Simulation summary

DFT-PBEsol gives the point defect As$_{\mathrm{i}}$ (q = 0) in As$_{2}$CuPtSr in P4/nmm (30-atom cell, from the pure elements) a defect formation enthalpy ΔH$_{f}$ of 1.90 eV.

r2SCAN+D4 predicts that the point defect V$_{\mathrm{S}}$ (q = 0) (next to 4 Cd) in Cd$_{3}$S$_{2}$Se$_{4}$Zn$_{3}$ in P3m1 (48-atom cell, from the pure elements) has a defect formation enthalpy ΔH$_{f}$ of 3.06 eV.

DFT-PBEsol gives the point defect V$_{\mathrm{Pt}}$ (q = 0) (site 5 of 5) in PdPt$_{14}$Ru in P4/mmm (32-atom cell, from the pure elements) a defect formation enthalpy ΔH$_{f}$ of 1.17 eV.

DFT-r2SCAN predicts that the point defect Mo$_{\mathrm{Ta}}$ (q = 0) (site 3 of 4) in MoN$_{6}$Ta$_{5}$ in P$\bar{6}$ (36-atom cell, from the pure elements) has a defect formation enthalpy ΔH$_{f}$ of 2.46 eV.

SevenNet-l3i5 (machine-learned potential) gives the point defect V$_{\mathrm{As}}$ (q = 0) in Al$_{3}$AsP$_{2}$ in P3m1 (24-atom cell, from the pure elements) a defect formation enthalpy ΔH$_{f}$ of 3.73 eV.

r2SCAN+rVV10 gives the point defect V$_{\mathrm{Ni}}$ (q = 0) in HfNi$_{4}$Si$_{2}$ in P4$_{2}$/mnm (28-atom cell, from the pure elements) (remark: doubtful: it includes the strain energy of another functional's geometry) a defect formation enthalpy ΔH$_{f}$ of 1.91 eV.

DFT-PBEsol gives the point defect V$_{\mathrm{Pd}}$ (q = 0) (site 1 of 3) in Au$_{2}$CuPd$_{5}$ in Pbam (32-atom cell, from the pure elements) a defect formation enthalpy ΔH$_{f}$ of 1.38 eV.

DFT-PBEsol gives the point defect W$_{\mathrm{Mo}}$ (q = 0) (site 2 of 3) in Mo$_{3}$P$_{7}$Ta$_{2}$W$_{2}$ in P3m1 (56-atom cell, from the pure elements) a defect formation enthalpy ΔH$_{f}$ of 0.51 eV.

DFT-PBEsol gives the point defect V$_{\mathrm{Mn}}$ (q = 0) (site 2 of 3) in AlMn$_{5}$ in Cmmm (36-atom cell, Mn-rich) (remark: doubtful) a defect formation enthalpy ΔH$_{f}$ of 1.70 eV.

BEEF-vdW predicts that the point defect Ge$_{\mathrm{Pd}}$ (q = 0) in Ge$_{4}$PdPt in R$\bar{3}$m (24-atom cell, from the pure elements) (remark: doubtful: it includes the strain energy of another functional's geometry) has a defect formation enthalpy ΔH$_{f}$ of 1.80 eV.

DFT-HSE06 predicts that the point defect V$_{\mathrm{H}}$ (q = 0) (site 1 of 2) in AcFeH$_{6}$Na in P3m1 (27-atom cell, from the pure elements) (remark: doubtful: it includes the strain energy of another functional's geometry) has a defect formation enthalpy ΔH$_{f}$ of 1.35 eV.

HSE06+D3(BJ) gives the point defect V$_{\mathrm{Ti}}$ (q = 0) (site 2 of 2) in Mo$_{2}$SSe$_{7}$Ti$_{2}$ in P3m1 (36-atom cell, from the pure elements) (remark: doubtful: it includes the strain energy of another functional's geometry) a defect formation enthalpy ΔH$_{f}$ of 5.58 eV.

DFT-PBEsol predicts that the point defect V$_{\mathrm{Ru}}$ (q = 0) in AlRuZr in Cmcm (36-atom cell, from the pure elements) has a defect formation enthalpy ΔH$_{f}$ of 2.27 eV.

r2SCAN+D3(BJ)-ATM predicts that a neutral O vacancy (4-fold site) in In2TiO5 in Cmcm (32-atom cell, from the pure elements) has a defect formation enthalpy ΔH$_{f}$ of 4.22 eV.

DFT-PBEsol gives the point defect V$_{\mathrm{Pt}}$ (q = 0) (site 1 of 3) in Ge$_{4}$IrPt$_{3}$ in Pm (32-atom cell, from the pure elements) a defect formation enthalpy ΔH$_{f}$ of 1.31 eV.

SevenNet-l3i5 (machine-learned potential) predicts that a neutral Al-on-Ga antisite (site 2 of 3) in Ga3AlP2As2 in Pm (32-atom cell, from the pure elements) has a defect formation enthalpy ΔH$_{f}$ of -0.35 eV.

r2SCAN+rVV10 gives the point defect V$_{\mathrm{Ni}}$ (q = 0) (next to 12 Ni) in CoNi$_{3}$ in P$\bar{6}$m2 (36-atom cell, Ni-rich) (remark: doubtful: it includes the strain energy of another functional's geometry) a defect formation enthalpy ΔH$_{f}$ of 1.69 eV.

DFT (LDA) predicts that the point defect V$_{\mathrm{Si}}$ (q = 0) (site 2 of 5) in N$_{8}$Si$_{5}$Sn in Pm (28-atom cell, from the pure elements) (remark: doubtful: it includes the strain energy of another functional's geometry) has a defect formation enthalpy ΔH$_{f}$ of 7.49 eV.

DFT-r2SCAN predicts that the point defect S$_{\mathrm{Te}}$ (q = 0) (next to 3 Hg and 1 Zn) in HgSTe$_{2}$Zn$_{2}$ in P3m1 (24-atom cell, from the pure elements) has a defect formation enthalpy ΔH$_{f}$ of -0.53 eV.

PET-OMAD-S (machine-learned potential) predicts that the point defect Bi$_{\mathrm{Pd}}$ (q = 0) in Bi$_{2}$Pd$_{4}$Sr in I4/mcm (28-atom cell, from the pure elements) has a defect formation enthalpy ΔH$_{f}$ of 1.07 eV.

DFT-HSE06 gives the point defect Cr$_{\mathrm{Ni}}$ (q = 0) in B$_{2}$Cr$_{2}$Ni in P4/mbm (40-atom cell, from the pure elements) (remark: doubtful: it includes the strain energy of another functional's geometry) a defect formation enthalpy ΔH$_{f}$ of 0.12 eV.

PET-OMat-S (machine-learned potential) predicts that a neutral Te vacancy in Ag2HgSnS3Te in Cm (32-atom cell, from the pure elements) has a defect formation enthalpy ΔH$_{f}$ of 0.76 eV.

DFT (LDA) gives the point defect V$_{\mathrm{Se}}$ (q = 0) (next to 1 Cd, 2 Pb and 3 Sn) in CdPbSe$_{4}$Sn$_{2}$ in P$\bar{1}$ (32-atom cell, from the pure elements) (remark: doubtful: it includes the strain energy of another functional's geometry) a defect formation enthalpy ΔH$_{f}$ of 2.44 eV.

SOGGA predicts that the point defect Ge$_{\mathrm{i}}$ (q = 0) in CoGe$_{4}$Ni in Fmmm (24-atom cell, from the pure elements) (remark: doubtful: it includes the strain energy of another functional's geometry) has a defect formation enthalpy ΔH$_{f}$ of 2.72 eV.

r2SCAN+rVV10 predicts that a neutral Sc interstitial in Sc2Ni5Cu5 in Pmmm (24-atom cell, from the pure elements) has a defect formation enthalpy ΔH$_{f}$ of 0.81 eV.

LAK gives the point defect Ge$_{\mathrm{P}}$ (q = 0) in Fe$_{2}$GePY in I4mm (25-atom cell, from the pure elements) (remark: doubtful: it includes the strain energy of another functional's geometry) a defect formation enthalpy ΔH$_{f}$ of 1.79 eV.

DFT-r2SCAN gives the point defect Ge$_{\mathrm{Te}}$ (q = 0) (site 2 of 3) in GeSeSnTe in P3m1 (48-atom cell, from the pure elements) (remark: doubtful) a defect formation enthalpy ΔH$_{f}$ of 1.46 eV.

OFR2 predicts that the point defect V$_{\mathrm{Y}}$ (q = 0) (next to 4 Ca and 8 Y) in CaMgY$_{2}$ in P4mm (32-atom cell, from the pure elements) (remark: doubtful: it includes the strain energy of another functional's geometry) has a defect formation enthalpy ΔH$_{f}$ of 1.94 eV.

r2SCAN+SOC gives a neutral Al vacancy (next to 9 Al and 3 Zn) in Zn2Ga3Al6 in R-3m (44-atom cell, from the pure elements) a defect formation enthalpy ΔH$_{f}$ of 0.70 eV.

rev-vdW-DF2 predicts that the point defect V$_{\mathrm{Sn}}$ (q = 0) (site 3 of 4) in GeSSeSn in Pm (32-atom cell, from the pure elements) (remark: doubtful) has a defect formation enthalpy ΔH$_{f}$ of 1.96 eV.

DFT-HSE06 gives the point defect Na$_{\mathrm{Ba}}$ (q = 0) (site 1 of 2) in Ba$_{3}$NaO$_{9}$Ta$_{2}$ in P$\bar{3}$m1 (30-atom cell, from the pure elements) (remark: doubtful: it includes the strain energy of another functional's geometry) a defect formation enthalpy ΔH$_{f}$ of 5.98 eV.

vdW-DF3-opt2 predicts that the point defect C$_{\mathrm{N}}$ (q = 0) (site 1 of 5) in CN$_{5}$NbTi$_{5}$ in P3m1 (48-atom cell, from the pure elements) (remark: doubtful: it includes the strain energy of another functional's geometry) has a defect formation enthalpy ΔH$_{f}$ of 1.93 eV.